Computed values

- Ti5Be2B8 [Cmmm, no. 65]: r2SCAN ρ 4.22 g/cc, energy relative to the most stable decomposition products 21 meV per atom, cohesive energy 6.28 eV per atom, density of states at the Fermi energy 0.20 per eV per atom
- Cd4Te3S [Pmm2, no. 25]: r²SCAN+rVV10 ΔEf -0.56 eV per atom
- Rb6PtGe2O2S6 [P-1, no. 2]: the Bethe-Salpeter equation (on r²SCAN's bands) BSE-calculated electron–hole binding energy of the lowest-lying spin-singlet exciton 1.663 eV, energy offset ΔE of the lowest optically bright exciton from the lowest singlet state 1566 meV, E(first non-dark singlet) − E(S1) 1276 meV, E(S1) − E(T1) 409.9 meV
- PbLaBi3Si3O13 [P6_3, no. 173]: HSE06 theoretical bandgap energy 5.10 eV
- Cs2CaCdF6 [Fm-3m, no. 225]: a learned potential, Reuss's bound at 300 K, on a structure that the potential relaxed and DFT didn't KR (300 K, MLIP) 58.3 GPa
- InGa3O6 [Cm, no. 8]: HSE06 ΔEf -1.86 eV per atom
- CrO2 [Cmcm], double counting: following, bands: r2scan, kelvin: 600, wavelength: 633: r²SCAN+DMFT at 600 K with no U on the anions (remark: as a metal, which may be false) theoretical paramagnetic bandgap Eg in the dynamical mean-field theory optics calculation 0.0 eV, 633 nm optical reflectivity within DMFT 19 %, DMFT-calculated linear absorption coefficient for 633 nm light 16.9 per μm, DMFT optical conductivity integrated up to 0.5 eV, normalized to the band-structure value 35 %, DMFT solar absorptance of a flat metal surface 76 %, DMFT-calculated visible light transmission (VLT) through a 10 nm metal layer 72 %
- ZnCoO2 [Pmc21]: r²SCAN+U mean atomic volume 11.9 Å³ per atom
- MgInAlS4 [Imma, no. 74]: r²SCAN+rVV10 net magnetization 0.00 μB per atom
- CaCo2O4 [Pmmn, no. 59]: r²SCAN+U theoretical Eg (direct) 2.78 eV
- Cu2Si2As3P [Pmn2_1, no. 31]: r²SCAN, from the Fermi surface average plasma frequency 3.26 eV
- Cs3Cu5O4 [C2/m, no. 12]: r2SCAN net magnetization 0.00 μB per atom
- U2Fe2C3 [C2/m, no. 12]: r2SCAN average C_abs/V of a small sphere in water (λ = 400–700 nm) 14.7 μm² per μm³
- Be2Nb2O7 [C2/c, no. 15]: HSE06 mean atomic volume 11.1 Å³ per atom
- Nb2SiTe4 [P2_1/c, no. 14], temperature: 600, bands: hse06, carriers: holes, doping: 19: perturbation theory (r²SCAN) clamped-ion permittivity ε∞ used for AMSET transport calculations 16.8
- Re3ON [R-3m, no. 166]: r2SCAN mean atomic volume 11.9 Å³ per atom